Compound  System  Theory  Remark  Result
pre-reactive complex for gas-phase ligand exchange between RuF5 and SiCl4 to form RuClF4 and SiCl3F  quartet  ωB97X-D3(BJ)  -  entropy at 298 K and 1 bar relative to the separated reactants -153.0 J/(mol K); total Hirshfeld charge on the first reactant's atoms -0.25 e; net spin population on the first reactant's atoms 3.00
RhCl3···SiHCl3 precursor complex on the gas-phase oxidative-addition pathway to RhH(SiCl3)Cl3  singlet  ωB97X-D3(BJ)  a ground state's spin is unsure  entropy at 298 K and 1 bar relative to the separated reactants -175.1 J/(mol K)
product-side complex on the gas-phase ligand-exchange pathway from Al(C2H5)3 + SiCl(CH3)3 to Al(C2H5)2Cl + Si(CH2CH3)(CH3)3  singlet  ωB97X-D3(BJ)  -  entropy at 298 K and 1 bar relative to the separated reactants -165.8 J/(mol K); total Hirshfeld charge on the first reactant's atoms 0.11 e
complex between the products Mo(OH)2F4 and HF of the gas-phase Mo(OH)F5 + H2O protolysis  singlet  ωB97X-D3(BJ)  -  entropy at 298 K and 1 bar relative to the separated reactants -158.5 J/(mol K); total Hirshfeld charge on the first reactant's atoms -0.04 e
W(OH)Br4···H2O precursor complex on the gas-phase protolysis pathway to W(OH)2Br3 + HBr  doublet  ωB97X-D3(BJ)  -  entropy at 298 K and 1 bar relative to the separated reactants -146.0 J/(mol K); total Hirshfeld charge on the first reactant's atoms -0.22 e; net spin population on the first reactant's atoms 1.00
reactant complex of the gas-phase ligand exchange NbCp(CO)4 + AlH3 → NbH(CO)4 + AlH2Cp  singlet  ωB97X-D3(BJ)  -  entropy at 298 K and 1 bar relative to the separated reactants -137.9 J/(mol K); O-Al distance (additional bond between the two reactants) 2.10 Å; O-Al Mayer bond order (additional bond between the two reactants) 0.34; total Hirshfeld charge on the first reactant's atoms 0.24 e
reactant complex of the gas-phase abstraction Ta((CH3)3CN)(N(CH3)2)3 + OH → Ta((CH3)3CN)(CH3NCH2)(N(CH3)2)2 + H2O  doublet  ωB97X-D3(BJ)  -  entropy at 298 K and 1 bar relative to the separated reactants -125.0 J/(mol K); Ta-O distance (additional bond between the two reactants) 2.00 Å; Ta-O Mayer bond order (additional bond between the two reactants) 1.01; total Hirshfeld charge on the first reactant's atoms 0.23 e; net spin population on the first reactant's atoms 1.00
reactant complex of the gas-phase abstraction Cu(P(CH3)3)(acac) + OH → Cu(CH3C(O)CHC(CH2)O)(P(CH3)3) + H2O  doublet; acac: acetylacetonate  ωB97X-D3(BJ)  -  entropy at 298 K and 1 bar relative to the separated reactants -155.6 J/(mol K); Cu-O distance (additional bond between the two reactants) 1.87 Å; Cu-O Mayer bond order (additional bond between the two reactants) 0.84; total Hirshfeld charge on the first reactant's atoms 0.39 e; net spin population on the first reactant's atoms 0.86
reactant complex of the gas-phase ligand exchange In(CH3)3 + Si(CH3)3(N(CH3)2) → In(N(CH3)2)(CH3)2 + Si(CH3)4  singlet  ωB97X-D3(BJ)  -  entropy at 298 K and 1 bar relative to the separated reactants -209.1 J/(mol K); total Hirshfeld charge on the first reactant's atoms -0.25 e
the reactant complex of the gas-phase protolysis Al(CH3)3 + CH3SH → Al(CH3S)(CH3)2 + CH4  singlet  ωB97X-D3(BJ)  -  entropy at 298 K and 1 bar relative to the separated reactants -149.4 J/(mol K); total Hirshfeld charge on the first reactant's atoms -0.30 e
pre-reactive complex for gas-phase ligand exchange between NbH3Cl2 and AlH3 to form NbH4Cl and AlH2Cl  singlet  ωB97X-D3(BJ)  -  entropy at 298 K and 1 bar relative to the separated reactants -150.0 J/(mol K); Nb-Al distance (additional bond between the two reactants) 2.79 Å; Nb-Al Mayer bond order (additional bond between the two reactants) 0.52; H-Al distance (additional bond between the two reactants) 1.71 Å; H-Al Mayer bond order (additional bond between the two reactants) 0.43; total Hirshfeld charge on the first reactant's atoms 0.06 e
product complex of the gas-phase abstraction Ti(CH3)2Cp2 + O → Ti(CH2)(CH3)Cp2 + OH  triplet  ωB97X-D3(BJ)  -  entropy at 298 K and 1 bar relative to the separated reactants -99.4 J/(mol K); total Hirshfeld charge on the first reactant's atoms 0.19 e; net spin population on the first reactant's atoms 1.01